DFT results

rev-vdW-DF2 gives SiBr₂Cl* → SiBr₂* + Cl* on Si-terminated HfSi(210) (b < c < a) a Cl–Si distance in the transition state, breaking bond of 2.83 Å, a rigid-slab imaginary frequency at the first-order saddle point, given as a positive number of 96 cm⁻¹, a net QTAIM charge on the adsorbate in the transition state of -0.92 e and a zero-point vibrational energy correction to the forward reaction barrier of -0.01 eV.